Calculated properties

Formula	Symmetry	Case	Theory	Remark	Magnetization M [Bohr magnetons per atom]
VFe2Pd6	Fmmm	-3% uniaxial strain along [001]	PBEsol	doubtful	0.59
stannite CuInMn2Se4	-	+1% axial strain in the [110] direction	r²SCAN+rVV10	-	0.00
Na3CrO4	I-42m	-	PBEsol	-	0.12
Co5NiTi6	Immm, No. 71	-	r2SCAN	-	0.27
S2Se2VZr	P-6m2, No. 187	-	rVV10	-	0.18
VSn2Se6	C2/m	+3% uniaxial strain along [010]	vdW-DF-C09	-	0.13
FeGa	Pm-3m	on the lattice of AgGa	rev-vdW-DF2	-	1.26
fcc neptunium dihydride	-	ε_biax = +2.4% in the (001) plane, all other strains zero	PBEsol	not the ground state	1.31
Al4CoCuRu2	Amm2, No. 38	with the lattice vectors of Ti4Ru2CoCu	PBEsol	-	0.02
ScTiAg4	P4/mmm	-	PBEsol+SOC	-	0.09
CoHfScZn	P4mm, No. 99	-	PBEsol	-	0.06
MnIr3	I4/mmm	spins parallel	HISS	-	1.06
Ni3O4Sr	P4/mmm, No. 123	-	MS1	-	0.29
Ce2PdIn8	P4/mmm	+3% uniaxial strain along [100], other dimensions held	PBEsol	-	0.12
MoS2Se4V2	P3m1, No. 156	-	PBEsol+SOC	-	0.19
CrPPt5	P4/mmm, No. 123	moments aligned in the same direction	PBEsol	-	0.46
CuNi6Pt	P4/mmm, No. 123	-	HSE06	-	0.73
Cr5Ir	P4/mmm, No. 123	+1.5% (001) biaxial strain	r2SCAN	doubtful	0.44
Ti2Cu3	I4/mmm	+1% biaxial strain in the (001) plane, other dimensions held	PBEsol	-	0.14
CoMn3NiPt	P4mm, No. 99	-	WC	-	2.22
TaMoIr2Co4	Amm2	-	AM05	-	0.10
CaFeOTe	Cmcm, No. 63	-	HSE06	-	0.00
MoReS6Ti	P3m1, No. 156	-	r²SCAN+rVV10	-	0.08
CoIr3	I4/mmm, No. 139	+2% axial strain in the [001] direction	PBEsol+SOC	-	0.26